## Sn3MgCa3 (C2/m, no. 12)
r²SCAN+rVV10 results
density: 4.14 g/cm³
energy above competing phases: 38 meV/atom
cohesive energy: 3.38 eV/atom
states at Fermi level: 0.32 per eV per atom

## V3Si2O8 (P21/c), neutral Si vacancy
DFT-r2SCAN results
change of the net moment by a vacancy: -4 μB

## rock-salt MgSe (Fm-3m, no. 225)
B3LYP results
calculated band gap: 3.03 eV
experimental value: MgSe (zinc blende, F-43m): band gap = 4.05 eV (300 K)

## Y2PtSn (Fm-3m)
DFT-r2SCAN results
density: 8.51 g/cm³
energy above competing phases: 197 meV/atom
cohesive energy: 5.22 eV/atom
states at Fermi level: 0.43 per eV per atom

## In3Rh4La2 (Cmce, no. 64), (150)-oriented surface
DFT-r2SCAN results
work function: 3.38 eV

## spinel In2CdO4 (Fd-3m, no. 227)
a fit to the RPA's screening (on r²SCAN's bands) results
inverse range of the screening: 1.37 Å⁻¹

## CuNi2B (C2/m, no. 12), (112)-oriented surface, no spin
RPBE results
surface energy: 1.53 J/m²

## AlSiCN (P3m1, no. 156), point defect F_{i}
r²SCAN, against HSE06's band edges results
defect's donor level, below the conduction-band bottom: 3.17 eV
defect's acceptor level, above the valence-band top: 1.25 eV
defect's deepest level, from the nearer band edge: 1.25 eV

## pyrochlore Zr2Tb2O7
DFT-HSE06 results
volume: 13.1 Å³ per atom

## Ga3AuTh2 (P-6m2, no. 187)
DFT-r2SCAN results
bulk modulus: 102 GPa

## ZnCu3Li2 (R-3m, no. 166)
DFT-r2SCAN results
density: 5.43 g/cm³
energy above competing phases: -13 meV/atom
cohesive energy: 2.82 eV/atom
states at Fermi level: 0.29 per eV per atom

## SmRh (Pm-3m), (210) surface
DFT-r2SCAN results
work function: 2.89 eV

## TlHf4N2 (Cmcm, no. 63), (110)-oriented surface
DFT-r2SCAN results
work function: 3.58 eV

## Hf2ScN3 (P63mc, no. 186)
DFT-r2SCAN results
net moment: 0.00 μB per atom

## Pb3Ge (P-4m2), (210) surface
r²SCAN+rVV10 results
work function: 3.85 eV

## AlFeSc (Cmcm, no. 63)
DFT-r2SCAN results
density: 4.37 g/cm³
energy above competing phases: 0 meV/atom
cohesive energy: 4.47 eV/atom
states at Fermi level: 0.58 per eV per atom